DFT results

HSE06//r2SCAN+rVV10 predicts that the reaction 1/2 Cl2(g) → Cl(surface) on Cl-terminated Si(111) (one Cl per top Si atom) with 5.2 Cl per nm² additionally adsorbed (cell area 1.15 nm²) (remark: r2SCAN+rVV10 missed its lab check on metals; a rebuilt layer, which a real surface needn't reach) has an avg. reaction energy, zero to current coverage of -0.90 eV and an interval-averaged reaction energy (coverage from 3.5/nm² to the current coverage) of -1.56 eV. RPA@PBEsol//r2SCAN+rVV10 gives the reaction O(surface) + 2 HCl(g) → 2 Cl(surface) + H2O(g) on initially bare α-quartz SiO2(0001), closed by siloxane bridges, after replacing 1.4 O per nm² by 2 Cl each (1.44 nm² cell) (remark: not checked against measurements; a rebuilt layer, which a real surface needn't reach) an avg. reaction energy, zero to current coverage of 0.41 eV. r2SCAN+rVV10 predicts that the reaction N(g) → N(surface) on initially unpassivated aluminum (110) surface with nitrogen adsorbed to an areal density of 8.9 atoms/nm² (cell area 0.90 nm²) (remark: this method missed its lab check; a rebuilt layer, which a real surface needn't reach) has an avg. reaction energy, zero to current coverage of -6.80 eV. HSE06//r2SCAN+rVV10 predicts that the reaction HCl(g) → HCl(surface, split or whole) on pristine rutile TiO₂(110) after adsorption of 1.7 HCl/nm² (cell area 1.15 nm²) (remark: not checked against measurements; sensitive to the slab's thickness) has an avg. reaction energy, zero to current coverage of -1.18 eV and an interval-averaged reaction energy (coverage from 0.9/nm² to the current coverage) of -1.13 eV.